Simulation summary

At the DFT (PBEsol) level, the neutral V_{N} defect (next to 3 Hf and 3 Ti) in Ti2Hf2CN3 (space group R-3m, no. 166) (32-atom simulation cell) shows a density of electronic states g(E) within roughly 0.4 eV on either side of the Fermi level of 0.302 states/eV per atom.
At the HSEsol level, the Cr_{Mn} defect in MnS (manganous sulfide) (space group Fm-3m, no. 225) (doped with 25% chromium) (remark: not the ground state) shows a net spin magnetisation per cell of 18.63 Bohr magnetons and a maximum local spin moment of 4.469 Bohr magnetons.
According to DFT (PBEsol), VGeO4 (space group Cmmm, no. 65) has a magnetization M of 0.16 μB per atom.
At the r2SCAN meta-GGA level, the neutral V_{O} defect (next to 3 Co and 1 Mg) in CoMgO2 (space group Pc, no. 7) (32-atom simulation cell) shows a net spin magnetisation per cell of 0.000 Bohr magnetons and a maximum local spin moment of 2.334 Bohr magnetons.